{"formula": "α-cristobalite SiO2(101) with 4.9 NH2 per nm²", "case": "etch step (*O)SiF3 + HF(g) + NH3(g) → *OH + NH3(g) + SiF4(g) (HF breaking the last Si-O back bond, with NH3 as the proton's relay; once the site has reacted with 2 HF), A_cell = 1.63 nm²", "xc": "transition-state theory on r2SCAN+rVV10", "remark": "this method missed its lab check on barriers; the products lie above the transition state; the surface is metastable, as it has a lower form", "log10 of the rate constant of crossing the barrier in s⁻¹ (from an intermediate, 25 °C)": 2.8, "log10 of the rate constant of crossing the barrier in s⁻¹ (from an intermediate, 250 °C)": 7.4, "log10 of the rate constant of crossing the barrier in s⁻¹ (from an intermediate, 600 °C)": 9.9}